{"compound": "SrSc2RuGe", "space_group": "P4/nmm, tetragonal", "method": "r2SCAN meta-GGA", "crystal density [g/cm³]": 5.08, "energy above the convex hull of competing phases [meV atom⁻¹]": -61, "cohesive energy per atom [eV per atom]": 4.75, "DOS(EF) [per eV per atom]": 0.04}
{"compound": "Ac5Ni2Pd2In", "space_group": "P2/m, monoclinic", "method": "r2SCAN meta-GGA", "volume [Å³ per atom]": 28}
{"compound": "YWB4", "space_group": "Cmmm, orthorhombic", "method": "r²SCAN+rVV10", "volume [Å³ per atom]": 11}
{"compound": "Mg11InSe8S4", "space_group": "P1, triclinic", "method": "HSEsol", "magnetization M [Bohr magnetons per atom]": 0.0}
{"compound": "Ba2AlTaO6 (barium aluminum tantalate)", "space_group": "Fm-3m, cubic", "system": "(110) slab", "method": "band alignment in G0W0 (on r²SCAN's bands)", "remark": "about 2.8 eV less on a face of like energy", "G0W0 ionization potential of the most stable surface [eV]": 7.68, "EA (G0W0, most stable surface) [eV]": 1.94}
{"compound": "YPtAl", "space_group": "Pnma, orthorhombic", "method": "r2SCAN meta-GGA", "incompressibility [GPa]": 121}
{"compound": "Ce4Bi2O", "space_group": "I4/mmm, tetragonal", "method": "r²SCAN+rVV10", "crystal density [g/cm³]": 8.29, "energy above the convex hull of competing phases [meV atom⁻¹]": 61, "cohesive energy per atom [eV per atom]": 5.12, "DOS(EF) [per eV per atom]": 0.88}
{"compound": "AlWO4", "space_group": "C2/m", "system": "(20-1) surface", "method": "r2SCAN meta-GGA", "VBM depth below vacuum [eV]": 5.7}